Calculated properties

According to ωB97M(2)//PBE0-D3(BJ), the gas-phase reaction Ge(SiH3)Cl3 → GeCl3 + SiH3 has a DH_298 (bond dissociation enthalpy) of 301.6 kJ mol⁻¹.